Computed values

r²SCAN run on tetragonal LaNi₂Si₂ [I4/mmm, tetragonal] finished: atomic volume = 16.2 Å³ per atom